First-principles data

We ran r2SCAN+rVV10 on a-Hf28.2Lu6.2O65.6 (remark: a learned potential made the glass) and found that its mass density (ρ) is 9.563 g/cm³, its elastic modulus (E) is 152 GPa, its avg. CN of cations is 6.49, its mean bond distance is 2.136 Å and its formation energy per atom (E_form) is -3.75 eV/atom.
We ran r2SCAN+rVV10 on melt-quenched amorphous Al0.61Si0.22Y0.17O1.61 (remark: a learned potential made the glass) and found that its mass density (ρ) is 3.343 g/cm³, its elastic modulus (E) is 113 GPa, its avg. CN of cations is 4.71, its mean bond distance is 1.892 Å and its formation energy per atom (E_form) is -3.26 eV/atom.
We ran r2SCAN+rVV10 on a-AsTeSe (atomic ratio As:Te:Se = 13:31:56) (remark: a learned potential made the glass) and found that its mass density (ρ) is 4.833 g/cm³, its elastic modulus (E) is 14.9 GPa, its average coordination number is 2.20, its mean bond distance is 2.528 Å and its formation energy per atom (E_form) is 0.0604 eV/atom.
We ran r2SCAN+rVV10 on a-Zr23.9La11.3O64.8 (remark: a learned potential made the glass) and found that its mass density (ρ) is 5.753 g/cm³, its elastic modulus (E) is 113 GPa, its avg. CN of cations is 6.65, its mean bond distance is 2.258 Å and its formation energy per atom (E_form) is -3.71 eV/atom.
We ran r2SCAN+rVV10 on amorphous Si50La25Ti25 oxide (remark: a learned potential made the glass) and found that its mass density (ρ) is 3.859 g/cm³, its elastic modulus (E) is 77.7 GPa, its avg. CN of cations is 5.14, its mean bond distance is 2.024 Å and its formation energy per atom (E_form) is -3.26 eV/atom.
When melt-quenched amorphous Si0.39Al0.26B0.18Ge0.17O1.78 is calculated with r2SCAN+rVV10 (remark: a learned potential made the glass), the mass density (ρ) is 2.524 g/cm³, the elastic modulus (E) is 61.3 GPa, the avg. CN of cations is 3.90, the mean bond distance is 1.651 Å and the formation energy per atom (E_form) is -2.70 eV/atom.
When CoFeSiB metallic glass (atomic ratio Co:Fe:Si:B = 52:20:5:23) is calculated with r²SCAN (remark: a learned potential made the glass), the mass density (ρ) is 7.756 g/cm³, the average coordination number is 12.1, the mean bond distance is 2.405 Å and the formation energy per atom (E_form) is -0.0417 eV/atom.
We ran r2SCAN+rVV10 on a-B29.1Li12.1Al3.6O55.2 (remark: a learned potential made the glass) and found that its mass density (ρ) is 2.088 g/cm³, its elastic modulus (E) is 44.8 GPa, its avg. CN of cations is 3.51, its mean bond distance is 1.621 Å and its formation energy per atom (E_form) is -2.58 eV/atom.
We ran r2SCAN+rVV10 on amorphous Si78Na22 oxide (remark: a learned potential made the glass) and found that its mass density (ρ) is 2.303 g/cm³, its elastic modulus (E) is 58.6 GPa, its avg. CN of cations is 4.22, its mean bond distance is 1.833 Å and its formation energy per atom (E_form) is -2.87 eV/atom.
When a-Sn15.9Ge9.1W6.2O68.8 is calculated with r2SCAN+rVV10 (remark: a learned potential made the glass), the mass density (ρ) is 5.782 g/cm³, the elastic modulus (E) is 79.1 GPa, the avg. CN of cations is 5.24, the mean bond distance is 1.951 Å and the formation energy per atom (E_form) is -1.81 eV/atom.
We ran r²SCAN on amorphous Fe60Y19B14Si7 (remark: a learned potential made the glass) and found that its mass density (ρ) is 6.120 g/cm³, its mean bond distance is 2.687 Å and its formation energy per atom (E_form) is -0.0253 eV/atom.
When a-Si22.8B7.8P3.4O65.9 is calculated with r2SCAN+rVV10 (remark: a learned potential made the glass), the mass density (ρ) is 2.151 g/cm³, the elastic modulus (E) is 49.8 GPa, the avg. CN of cations is 3.78, the mean bond distance is 1.565 Å and the formation energy per atom (E_form) is -2.79 eV/atom.
When amorphous Ta50Bi26Ti18Pb6 oxide is calculated with r2SCAN+rVV10 (remark: a learned potential made the glass), the mass density (ρ) is 7.371 g/cm³, the elastic modulus (E) is 70.6 GPa, the avg. CN of cations is 5.66, the mean bond distance is 2.094 Å and the formation energy per atom (E_form) is -2.67 eV/atom.
We ran r²SCAN on WAlB metallic glass (atomic ratio W:Al:B = 45:28:27) (remark: a learned potential made the glass) and found that its mass density (ρ) is 11.73 g/cm³, its average coordination number is 11.6, its mean bond distance is 2.639 Å and its formation energy per atom (E_form) is 0.0650 eV/atom.
When amorphous As5Te62S33 is calculated with r2SCAN+rVV10 (remark: a learned potential made the glass), the mass density (ρ) is 4.821 g/cm³, the elastic modulus (E) is 17.8 GPa, the average coordination number is 2.17, the mean bond distance is 2.586 Å and the formation energy per atom (E_form) is 0.115 eV/atom.
We ran r2SCAN+rVV10 on a-GeAsSbTe (atomic ratio Ge:As:Sb:Te = 28:22:20:30) (remark: a learned potential made the glass) and found that its mass density (ρ) is 5.571 g/cm³, its elastic modulus (E) is 31.4 GPa, its average coordination number is 3.07, its mean bond distance is 2.666 Å and its formation energy per atom (E_form) is 0.0825 eV/atom.
When a-Si–O–N (42.4 at.% Si, 2.9 at.% O and 54.7 at.% N) is calculated with r2SCAN+rVV10 (remark: a learned potential made the glass), the mass density (ρ) is 3.064 g/cm³, the elastic modulus (E) is 259 GPa, the avg. CN of cations is 4.02, the mean bond distance is 1.738 Å and the formation energy per atom (E_form) is -1.14 eV/atom.
When a-SbSeS (atomic ratio Sb:Se:S = 26:52:22) is calculated with r2SCAN+rVV10 (remark: a learned potential made the glass), the mass density (ρ) is 4.466 g/cm³, the elastic modulus (E) is 16.9 GPa, the mean bond distance is 2.507 Å and the formation energy per atom (E_form) is -0.0722 eV/atom.
We ran r2SCAN+rVV10 on amorphous Si53Al47 oxide (remark: a learned potential made the glass) and found that its mass density (ρ) is 2.539 g/cm³, its elastic modulus (E) is 82.8 GPa, its avg. CN of cations is 4.16, its mean bond distance is 1.703 Å and its formation energy per atom (E_form) is -3.03 eV/atom.
When amorphous Zn48Ge30Ga12W10 oxide is calculated with r2SCAN+rVV10 (remark: a learned potential made the glass), the mass density (ρ) is 5.271 g/cm³, the elastic modulus (E) is 74.4 GPa, the avg. CN of cations is 4.43, the mean bond distance is 1.898 Å and the formation energy per atom (E_form) is -1.79 eV/atom.
When melt-quenched amorphous Ti0.5La0.44Hf0.06O1.78 is calculated with r2SCAN+rVV10 (remark: a learned potential made the glass), the mass density (ρ) is 5.344 g/cm³, the elastic modulus (E) is 84.2 GPa, the avg. CN of cations is 6.27, the mean bond distance is 2.235 Å and the formation energy per atom (E_form) is -3.59 eV/atom.
When a-B–Si–Al–O–N (25 at.% B, 7.4 at.% Si, 6.7 at.% Al, 57.8 at.% O and 3 at.% N) is calculated with r2SCAN+rVV10 (remark: a learned potential made the glass), the mass density (ρ) is 2.090 g/cm³, the elastic modulus (E) is 40.9 GPa, the avg. CN of cations is 3.38, the mean bond distance is 1.509 Å and the formation energy per atom (E_form) is -2.60 eV/atom.
We ran r2SCAN+rVV10 on amorphous Al77La18Si5 oxide (remark: a learned potential made the glass) and found that its mass density (ρ) is 3.792 g/cm³, its elastic modulus (E) is 112 GPa, its avg. CN of cations is 4.91, its mean bond distance is 1.979 Å and its formation energy per atom (E_form) is -3.32 eV/atom.
When amorphous Hf52Si48 oxynitride with 50% N is calculated with r2SCAN+rVV10 (remark: a learned potential made the glass), the mass density (ρ) is 6.892 g/cm³, the elastic modulus (E) is 165 GPa, the avg. CN of cations is 5.06, the mean bond distance is 1.977 Å and the formation energy per atom (E_form) is -2.34 eV/atom.
We ran r2SCAN+rVV10 on a-GeSbSe (atomic ratio Ge:Sb:Se = 14:20:66) (remark: a learned potential made the glass) and found that its mass density (ρ) is 4.693 g/cm³, its elastic modulus (E) is 17.0 GPa, its average coordination number is 2.57, its mean bond distance is 2.511 Å and its formation energy per atom (E_form) is -0.176 eV/atom.
When a-SbTeSe (atomic ratio Sb:Te:Se = 40:15:45) is calculated with r2SCAN+rVV10 (remark: a learned potential made the glass), the mass density (ρ) is 5.383 g/cm³, the elastic modulus (E) is 19.1 GPa, the average coordination number is 2.59, the mean bond distance is 2.713 Å and the formation energy per atom (E_form) is -0.141 eV/atom.
When amorphous Co59B30Fe11 is calculated with r²SCAN (remark: a learned potential made the glass), the mass density (ρ) is 7.936 g/cm³, the average coordination number is 12.0, the mean bond distance is 2.360 Å and the formation energy per atom (E_form) is -0.0305 eV/atom.
We ran r2SCAN+rVV10 on a-Si16.9B7.4P7.1Al2.4O66.2 (remark: a learned potential made the glass) and found that its mass density (ρ) is 2.282 g/cm³, its elastic modulus (E) is 57.6 GPa, its avg. CN of cations is 3.84, its mean bond distance is 1.565 Å and its formation energy per atom (E_form) is -2.73 eV/atom.
We ran r2SCAN+rVV10 on a-Ti29Si4.3O66.7 (remark: a learned potential made the glass) and found that its mass density (ρ) is 3.693 g/cm³, its elastic modulus (E) is 117 GPa, its avg. CN of cations is 5.43, its mean bond distance is 1.912 Å and its formation energy per atom (E_form) is -3.23 eV/atom.
We ran r2SCAN+rVV10 on amorphous Zn44Ga27Sn20Si9 oxide (remark: a learned potential made the glass) and found that its mass density (ρ) is 5.474 g/cm³, its elastic modulus (E) is 105 GPa, its avg. CN of cations is 4.67, its mean bond distance is 1.958 Å and its formation energy per atom (E_form) is -1.88 eV/atom.
When a-La17.4Ta8.4Hf7.3Zr1.7O65.2 is calculated with r2SCAN+rVV10 (remark: a learned potential made the glass), the mass density (ρ) is 7.238 g/cm³, the elastic modulus (E) is 92.5 GPa, the avg. CN of cations is 6.57, the mean bond distance is 2.299 Å and the formation energy per atom (E_form) is -3.60 eV/atom.
We ran r2SCAN+rVV10 on a-Zn30.1W7.1Al4.6O58.2 (remark: a learned potential made the glass) and found that its mass density (ρ) is 5.841 g/cm³, its elastic modulus (E) is 84.0 GPa, its avg. CN of cations is 4.49, its mean bond distance is 1.944 Å and its formation energy per atom (E_form) is -1.95 eV/atom.